## bare α-Al2O3(0001) slab, ordered monolayer of the amine C12H27N (R-NH2 → RNH2*, R = dodecyl), 1-molecule cell, 5.11 molecules/nm²
optB88-vdW on rev-vdW-DF2 geometries results
remark: not checked against measurements
grafting energy per molecule from the vapour onto the ungrafted surface (favourable when negative): -2.83 eV

## bare W(110), ordered monolayer of the carboxylic acid C11H5F17O2 (R-COOH → RCOO* + ½ H2, R = 1H,1H,2H,2H-perfluorodecyl), 3.54 molecules per nm², 1 per cell
optB88-vdW on rev-vdW-DF2 geometries results
remark: not checked against measurements; a carboxylate has bent over, and binds through its carbon too
grafting energy per molecule from the vapour onto the ungrafted surface (favourable when negative): -3.26 eV

## bare Cu(100) surface, ordered monolayer of the carboxylic acid C5H10O2 (R-COOH → RCOO* + ½ H2, R = butyl), 1-molecule cell, 3.94 molecules/nm²
r2SCAN+rVV10 on rev-vdW-DF2 geometries results
remark: not checked against measurements
grafting energy per molecule from the vapour onto the ungrafted surface (favourable when negative): -1.49 eV
work function of the bare surface: 4.66 eV

## bare Mo(110), ordered monolayer of the phosphonic acid C10H6F17O3P (R-PO(OH)2 → RPO3H* + ½ H2, R = 1H,1H,2H,2H-perfluorodecyl), 3.58 molecules per nm², 1 per cell
BEEF-vdW on rev-vdW-DF2 geometries results
remark: not checked against measurements
grafting energy per molecule from the vapour onto the ungrafted surface (favourable when negative): -3.17 eV
work function of the bare surface: 4.79 eV

## pristine m-HfO2(-111), ordered monolayer of the carboxylic acid C12H22O2 (R-COOH → RCOO* + H*, R = undec-10-enyl, H* on a surface anion), 2-molecule cell, 4.58 molecules/nm²
BEEF-vdW on rev-vdW-DF2 geometries results
remark: not checked against measurements
grafting energy per molecule from the vapour onto the ungrafted surface (favourable when negative): -2.09 eV

## bare Ru(0001) surface, ordered monolayer of the alkyne C6H10 (R-C≡CH → RCC* + ½ H2, R = butyl), 1-molecule cell, 3.97 molecules/nm²
BEEF-vdW on rev-vdW-DF2 geometries results
remark: not checked against measurements
grafting energy per molecule from the vapour onto the ungrafted surface (favourable when negative): -2.22 eV
work function of the bare surface: 5.23 eV